First-principles data

When one adsorbed Ge atom on an Pt(111) substrate is calculated with transition-state theory on r2SCAN+rVV10 (remark: this method missed its lab check on barriers; the program warned about an electronic state), the surface-diffusion hop rate per path, lowest-barrier direction, 25 °C is 6.6e+07 s⁻¹, the surface-diffusion hop rate per path, lowest-barrier direction, 100 °C is 5.6e+08 s⁻¹, the surface-diffusion hop rate per path, lowest-barrier direction, 250 °C is 6.4e+09 s⁻¹ and the surface-diffusion hop rate per path, lowest-barrier direction, 400 °C is 2.5e+10 s⁻¹.
When the band of the rock of SiH2 bonded to two Ge (one mode per cell) at the reacting site before the step SiH2* → SiH* + H* (bridging neighbouring atoms of two dimers in one row (Ge and Ge)) on otherwise clean Si(001)-2×1, with its top layer of Ge (2.4 nm² cell) is calculated with r2SCAN+rVV10 (remark: not checked against measurements), the IR intensity per cell with the field normal to the surface is 0.8 km/mol.
We ran r2SCAN on r2SCAN+rVV10 geometries on the reaction Si-O + HCl → Si-Cl + H-O of one molecule with one Si-O bond in a-SiO_x with x = 1.5 (simulation cell: Si₄₄O₆₆) (minimum over the sampled bonds of this type) (remark: the same calculation in r2SCAN+rVV10 missed its lab check on reaction energies; the glass is a bond-switching model) and found that its energy change on reaction, starting from the free gas and the gas-free glass (negative when favoured) is 0.04 eV.
We ran BEEF-vdW on rev-vdW-DF2 geometries on an ordered monolayer of the thiol C6H5F9S (R-SH → RS* + ½ H2, R = 1H,1H,2H,2H-perfluorohexyl) on unmodified gold (111) (areal density 2.75 nm⁻², 1-molecule supercell) (remark: not checked against measurements; without the herringbone reconstruction) and found that its work function Φ of the uncoated substrate is 5.37 eV.
We ran r2SCAN+rVV10//rev-vdW-DF2 on O₃ adsorbed on a Ru(0001) slab already carrying 1.3 chd per nm² (1.59 nm² cell, chd: 1,3-cyclohexadiene) (remark: the same calculation in rev-vdW-DF2 missed its lab check on clean surfaces; includes a transfer of charge that depends on the cell, and is probably overstated; an adsorbed state may be short-lived; only a state on top of the layer, and a chemisorbed one may have been missed; it may split as it lands; the search may have missed a lower arrangement of the layer) and found that its E_ads (negative if bound) is -0.99 eV.
We ran r2SCAN+rVV10 on the reaction Sr(CF3COO)* + F* → Sr vacancy + SrF(CF3COO)(g) at a top Sr atom (originally bonded to 7 F) on (111) surface of SrF₂ (1.29 nm² slab cell) (remark: not checked against measurements) and found that its energy to desorb the etch product is 6.34 eV.
We ran rev-vdW-DF2 on an ordered monolayer of C6H6O (R-OH → RO* + H*, R = phenyl, H* on a surface anion) on unmodified ZrO₂(1̄11) in the monoclinic phase (areal density 4.51 nm⁻², 2-molecule supercell) (remark: this kind of calculation missed its lab check; such tilts were far too large) and found that its mean θ_tilt (tail axis to surface normal) is 27 deg.
When the reaction Hf(cyclo[C(CH2)CHCHCHCH])(CH3O)(MeCp)(CH3)* → Hf(CH3O)(MeCp)(CH3)* + cyclo[C(CH2)CHCHCHCH]* on Si-terminated HfSi(210) (axes b < c < a) is calculated with harmonic transition-state theory on optB88-vdW//rev-vdW-DF2 (remark: the same calculation in rev-vdW-DF2 missed its lab check on barriers; an adsorbate's ring lies on the surface, and has nearly left its metal), the log₁₀ of the forward rate constant k_f (s⁻¹) at 200 °C is 6.8, the log₁₀ of the forward rate constant k_f (s⁻¹) at 300 °C is 7.8 and the log₁₀ of the forward rate constant k_f (s⁻¹) at 400 °C is 8.5.